Calculated properties

With r²SCAN+rVV10, we obtain for C22H8F8 (P-1) an electron effective mass of 9.10 mₑ.

With r²SCAN+rVV10, we obtain for monoclinic Cs2RbK3H6 (C2/m, no. 12) an electron effective mass of 0.58 mₑ.

Calculations on KEuCuH4 (P21/m) with r²SCAN yield an electron effective mass of 0.72 mₑ.

Calculations on Cu3P8S6Cl3 (Pnma) with r²SCAN yield an electron effective mass of 4.60 mₑ.

Calculations on orthorhombic ordered Hg0.5Zn0.5Se (Pmn21, no. 31) with r²SCAN+rVV10 yield an electron effective mass of 0.06 mₑ.

Calculations on trigonal Sr4Rh2HfO9 (P321, no. 150) with r²SCAN yield an electron effective mass of 7.50 mₑ.

Calculations on orthorhombic Ca5Ge2As6 (Pbam, no. 55) with r²SCAN yield an electron effective mass of 0.20 mₑ.

Calculations on cubic Yb2O3 with r²SCAN yield an electron effective mass of 8.70 mₑ.

Calculations on trigonal BaLuHO2 (P3221, no. 154) with r²SCAN yield an electron effective mass of 1.90 mₑ.

Calculations on triclinic C10H10FNO3S (P-1, no. 2) with r²SCAN+rVV10 yield an electron effective mass of 12.00 mₑ.

Calculations on monoclinic NaV2SbO8 (C2/m, no. 12) with r²SCAN yield an electron effective mass of 2.60 mₑ.

With r²SCAN+U, we obtain for trigonal Cs3SrMn2F9 (P-3m1, no. 164) an electron effective mass of 0.47 mₑ.

Calculations on tetragonal BeCdSn2As4 (I-4, no. 82) with r²SCAN+rVV10 yield an electron effective mass of 0.07 mₑ.

Calculations on tetragonal Na2SrTa2O7 (I4/mmm, no. 139) with r²SCAN yield an electron effective mass of 0.47 mₑ.

Calculations on orthorhombic BiScO4 (Cmmm, no. 65) with r²SCAN yield an electron effective mass of 0.27 mₑ.

Calculations on olivine-type Mn2GeSe4 with r²SCAN yield an electron effective mass of 0.79 mₑ.

Calculations on orthorhombic LiGdO2 (Pnma, no. 62) with r²SCAN yield an electron effective mass of 1.70 mₑ.

Calculations on orthorhombic Ba2Si2O5(OH)2·H2O (Fdd2, no. 43) with r²SCAN yield an electron effective mass of 0.48 mₑ.

Calculations on tetragonal La2MgN2I2 (I4/mmm, no. 139) with r²SCAN+rVV10 yield an electron effective mass of 0.75 mₑ.

Calculations on tetragonal PmDyV2O8 (I-4m2, no. 119) with r²SCAN yield an electron effective mass of 1.20 mₑ.

With r²SCAN+rVV10, we obtain for C10H12AgN7O3 (P-1) an electron effective mass of 48.00 mₑ.

With r²SCAN+rVV10, we obtain for orthorhombic InSbTe3 (Pnma, no. 62) an electron effective mass of 0.37 mₑ.

With r²SCAN, we obtain for orthorhombic Cm2MoN4 (Fddd, no. 70) an electron effective mass of 0.42 mₑ.

Calculations on tetragonal Ca2MnO3 (I4/mmm, no. 139) with r²SCAN+U yield an electron effective mass of 0.42 mₑ.